compound  system  theory  remark  result
amorphous In-Ga oxide (In:Ga = 1:5)  Ga atom (bonded to 4 O; 3.83 Å from the defect) at an O vacancy holding one H (charge +1; as H on metal; the missing O was bonded to 1 In and 2 Ga; nearest metals Ga at 1.7 Å, In at 2.1 Å, Ga at 2.3 Å, Ga at 3.2 Å and Ga at 3.4 Å)  r2SCAN  not checked against measurements; a learned potential made the glass; without the cell's charged background, about 0.2 eV higher per unit of positive charge; with the core hole its sign may differ  initial-state contribution to the Ga 1s binding energy shift from the average over Ga atoms in the defect-free film 0.09 eV; Ga 1s BE shift (initial state only, same atom, defective minus pristine) 0.27 eV
magnesium on the gallium site with added hydrogen near the interface of a-SiO2 on a-InGaZnO4  2.7 Å into the a-InGaZnO4 from interface 1  r2SCAN  one site in one model; this method missed its lab check  O-H bond length, charge state 0 0.978 Å; harmonic O-H stretch frequency at charge 0 3479 cm⁻¹; anharmonic O-H stretch vibration wavenumber, q = 0 3227 cm⁻¹; harmonic ν(O-D) at q = 0 2533 cm⁻¹; anharmonic fundamental O–²H stretch wavenumber, charge state 0 2400 cm⁻¹
otherwise H-covered Si(110)  reaction F* + H* → HF(g) (recombinative desorption) at two top atoms that face each other across a trough (Si-F and Ge-H), 1.25 nm² cell  rev-vdW-DF2//r2SCAN+rVV10  r2SCAN+rVV10 missed its lab check on barriers; the saddle may be that of another motion  activation barrier 2.54 eV; reverse reaction barrier relative to the adsorbed product state 0.02 eV; max(Ej − Ei) over all states i and later states j of the reaction path, including the desorbed state 2.90 eV
H/Ge(110)  reaction H* + H* → H2(g) (recombinative desorption) at two top atoms that face each other across a trough (Ge-H and Ge-H), in-plane supercell area 1.36 nm²  r2SCAN+rVV10  -  TS distance between the two H atoms that become bonded 0.77 Å; R(Ge-H) in the transition-state geometry, shorter of the two bonds broken 2.51 Å; TS bond length of the longer of the two Ge–H bonds that are cleaved 2.51 Å; νi(TS), lower bound 222 cm⁻¹
HF-modified GaN(0001) (3.8 HF adsorbed per nm², top Ga initially 75% NH2-capped and 25% NH3-capped)  reaction HF(g) → HF(surface, split or whole), 1.05 nm² slab cell  rev-vdW-DF2//r2SCAN+rVV10  not checked against measurements; the polar slab has an unscreened field  mean energy change of the reaction on going from zero to this coverage -1.36 eV; average reaction energy from 1.9 per nm² to this coverage -1.28 eV
4H-SiC:Sb (P63mc, 0.781% of C sites, [Sb] = 3.8×10²⁰ cm⁻³)  uncharged dopants in a regular array, each on a hexagonal site next to 4 silicon atoms, r2SCAN lattice as before doping, 3m symmetry at the dopant, SOC ignored  r2SCAN  not checked against measurements; another form is close in energy, and other methods may prefer it  Fermi energy measured from the bottom of the conduction band for rigid filling of the undoped host bands with as many electrons 0.212 eV; rigid-band DOS at EF of the host at the same n-type carrier concentration 4e+21 per eV per cm³
[Ce(H2O)8]³⁺(aq) + C4H5NO4²⁻(aq) ⇌ [Ce(C4H5NO4)(H2O)6]⁺(aq) + 2 H2O  ligand, in any protonation state: L-aspartate  ωB97M-V/SMD//B3LYP-D4 with no outer waters  this method missed its lab check; the method's mean absolute error on like measurements is 9.3 log units  log stability constant (log₁₀ K) at 25 °C 17.1; ΔG°_rxn(25 °C) -97.6 kJ/mol
(001)-oriented polar orthorhombic ZrO2 (space group Pca2_1) between short-circuited (110)-oriented molybdenum electrodes  8 cation planes thick, bcc Mo strained to fit the film, abrupt single-domain model, polarization counted from cubic fluorite, with 1/2 O removed and 1/2 F added for each outermost cation at its top interface, polarized away from the top interface, planes counted from the interface that the polarization points away from  r2SCAN+rVV10  not checked against measurements  LDOS at EF (cation plane 1) 0.11 per eV per cation; LDOS at EF (cation plane 2) 0.0076 per eV per cation; LDOS at EF (cation plane 3) 0.00043 per eV per cation; LDOS at EF (cation plane 4) 3.9e-05 per eV per cation; LDOS at EF (cation plane 5) 5.2e-05 per eV per cation; LDOS at EF (cation plane 6) 0.00063 per eV per cation